{"formula": "wurtzite GaN", "case": "F_i, charge 0, spin 1/2, about Cs symmetry, nucleus: Ga with 4 N at 1.96 to 1.97 Å, 2.63 Å from the atom with the most spin", "xc": "DD-PBE0 on HSE06 geometries", "remark": "this charge is never the stable one; the isotropic part lacks core polarization", "isotropic ⁶⁹Ga hyperfine coupling a [MHz]": -33.8, "axial ⁶⁹Ga hyperfine coupling b (A∥ = a + 2b) [MHz]": 1.01}
{"formula": "Ga1 In1 O4 Zn1", "sg": "P2/m", "case": "H_i-O_i, Ga and Zn ordered in rows, charge 0, spin 1/2, about C1 symmetry, nucleus: Ga with 4 O at 1.82 to 1.86 Å, 1.82 Å from the atom with the most spin", "xc": "DD-PBE0 on HSE06 geometries", "remark": "this charge is never the stable one; the isotropic part lacks core polarization", "isotropic ⁶⁹Ga hyperfine coupling a [MHz]": -72.2, "axial ⁶⁹Ga hyperfine coupling b (A∥ = a + 2b) [MHz]": 2.81}
{"formula": "zinc-blende GaAs", "sg": "F-43m", "case": "F on As's site, charge +1, spin 1/2, about Cs symmetry, nucleus: Ga with 3 As at 2.40 to 2.42 Å, 4.21 Å from the atom with the most spin", "xc": "PBEsol on HSE06 geometries", "remark": "this charge is never the stable one; the isotropic part lacks core polarization", "isotropic ⁶⁹Ga hyperfine coupling a [MHz]": 41.1, "axial ⁶⁹Ga hyperfine coupling b (A∥ = a + 2b) [MHz]": 20.3}
{"formula": "monoclinic Ga2O3", "case": "O_i, charge -1, spin 1/2, about Ci symmetry, nucleus: Ga with 4 O at 1.81 to 1.86 Å, 6.06 Å from the atom with the most spin, mean of 2 alike", "xc": "r²SCAN on HSE06 geometries", "remark": "this charge is never the stable one; the isotropic part lacks core polarization; in a test radical the isotropic part was over 25% off the all-electron value", "isotropic ⁶⁹Ga hyperfine coupling a [MHz]": 7.17, "axial ⁶⁹Ga hyperfine coupling b (A∥ = a + 2b) [MHz]": 0.68}
{"formula": "Si-I", "case": "Ga_Si-Fe_i, charge +1, spin 2, about Cs symmetry, nucleus: Ga with 4 Si at 2.34 to 2.49 Å and 1 Fe at 2.43 Å, part of the defect, 2.43 Å from the atom with the most spin", "xc": "PBEsol on HSE06 geometries", "remark": "the isotropic part lacks core polarization", "isotropic ⁶⁹Ga hyperfine coupling a [MHz]": -10.1, "axial ⁶⁹Ga hyperfine coupling b (A∥ = a + 2b) [MHz]": -4.32}